Crystal  Symmetry  Functional  Result
TiGe2O6  C2  PBE  highest zone-centre vibration of the computed cell 903.5 cm⁻¹; energy of mixing from GeO2 and TiO2 in the P3221 structure -2.801 meV/atom
Cs2PdBr4  P4/mmm  PBE  highest zone-centre vibration of the computed cell 233.5 cm⁻¹
Ca2Si2As2PBr3  Cm  PET-OMat-S (machine-learned potential)  highest zone-centre vibration of the computed cell 474.1 cm⁻¹
Ga4SbP3  P-43m  PBEsol+D3(BJ)-ATM  highest zone-centre vibration of the computed cell 346.8 cm⁻¹
In4SbAs3  P-43m  CHGNet 0.3.0 (machine-learned potential)  highest zone-centre vibration of the computed cell 120.3 cm⁻¹; energy of mixing from InSb and InAs in the F-43m structure 3.077 meV/atom
CuAu-ordered Ga2AsSb  P-4m2  revPBE+D3(BJ)  highest zone-centre vibration of the computed cell 263.2 cm⁻¹
SnPbSi2Ge4  Pm  r2SCAN  highest zone-centre vibration of the computed cell 379.3 cm⁻¹; energy of mixing from SnSi3Ge4 and SnPb3Ge4 in the Amm2 structure 53.31 meV/atom
GeO2  P1  r²SCAN+D3(BJ)-ATM  highest zone-centre vibration of the computed cell 1011 cm⁻¹
Sn2PbGe8Si3  Cm  GFN1-xTB (tight binding)  highest zone-centre vibration of the computed cell 419.1 cm⁻¹
BaScAlB2O7  R3  MACE-MPA-0+D3(BJ) (machine-learned potential)  highest zone-centre vibration of the computed cell 1232 cm⁻¹
diamond (C)  -  MEAM (force field)  highest zone-centre vibration of the computed cell 884.2 cm⁻¹
SiGe7  P-43m  r2SCAN  highest zone-centre vibration of the computed cell 386.8 cm⁻¹; energy of mixing from Ge and Si in the Fd-3m structure 4.853 meV/atom
Sr2Ba2IrRhO8  Amm2  SevenNet-0 (machine-learned potential)  highest zone-centre vibration of the computed cell 549.0 cm⁻¹
MgTaVO6  Amm2  PBE+U  highest zone-centre vibration of the computed cell 957.3 cm⁻¹; energy of mixing from MgV2O6 and MgTa2O6 in the Amm2 structure 12.02 meV/atom
Ge3Sb2SeS2Te3  Cm  PET-MAD-S 1.6 (machine-learned potential)  highest zone-centre vibration of the computed cell 338.4 cm⁻¹
NaLi3F4  Pm-3m  r²SCAN+D4  highest zone-centre vibration of the computed cell 495.3 cm⁻¹; energy of mixing from LiF and NaF in the Fm-3m structure 74.95 meV/atom